Q: What does DFT-r2SCAN give for a (100)-oriented surface of monoclinic Cu$_{2}$Ac$_{2}$O$_{5}$ in C2/m, No. 12 (12.7 Å thick film)?
A: The DOS near E$_{F}$ (about ±0.2 eV) is 0.226 states/eV per atom.